DFT results

1. substrate-free HfO₂ film with a thickness of 2 cation layers, cut parallel to the (001) plane of the polar Pca21 crystal, polar c axis, in-plane lattice parameters relaxed, as-cut surface areas, clean surfaces, faces labeled by the as-cut polarization: LDA on r2SCAN+rVV10 geometries (remark: not checked against measurements; the film left that phase as it relaxed, and what it became depends on the search) slab energy in excess of the bulk crystal divided by the total area of both surfaces 1.023 J/m2, E_rel (reference: bulk monoclinic P21/c) 885.1 meV per cation, vacuum level offset ΔE_vac (positive polar face minus negative polar face) 0.00 eV
2. substrate-free Hf₀.₅Zr₀.₅O₂ film with a thickness of 8 cation layers, cut parallel to the (011) plane of the polar Pca21 crystal, polarization along the c axis, alternating Hf/Zr layers, coverage of 3 NH₃ per 37 Å² on each surface: r2SCAN+rVV10 (remark: not checked against measurements; includes the effect of the field from its faces' net charge) surface excess energy per unit area relative to the parent crystal and gaseous NH₃ at 0 K, averaged over both sides 0.568 J/m2, energy with respect to the bulk monoclinic (P21/c) phase and isolated NH₃ at 0 K 204.8 meV per cation
3. substrate-free ZrO₂ film with a thickness of 8 cation layers, cut parallel to the (101) plane of the polar Pca21 crystal, top and bottom surfaces each with 1 adsorbed NH₃ per 37 Å² cell, polar direction c: LDA on r2SCAN+rVV10 geometries (remark: not checked against measurements; includes the effect of the field from its faces' net charge; it may have no barrier to the lower form; only metastable) surface excess energy per unit area relative to the parent crystal and gaseous NH₃ at 0 K, averaged over both sides 1.293 J/m2, energy with respect to the bulk monoclinic (P21/c) phase and isolated NH₃ at 0 K 414.0 meV per cation, adsorption energy per NH₃ relative to the bare film (negative if favorable) -1.690 eV